First-principles data

With r2SCAN, we obtain for 3R-ZrCl2 (R3m) a formation energy per atom of -1.96 eV/atom. In experiments on ZrCl2 (phase not stated), the formation enthalpy is -120 kcal/mol (single crystal, 298.15 K).